Calculations on Ca2 La1 Sr1 (P4/mmm) with PET-OMAD-S (machine-learned potential) yield a K0 of 18 GPa.

With SevenNet-l3i5+D3(BJ) (machine-learned potential), we obtain for SnGeSi2O8 (P1) a K0 of 22 GPa.

With MACE-MPA-0 (machine-learned potential), we obtain for Cr1 N2 Ti1 (P4/mmm) a K0 of 210 GPa.

Calculations on LaAlRu (Imma) with PET-OMat-S (machine-learned potential) yield a K0 of 92 GPa.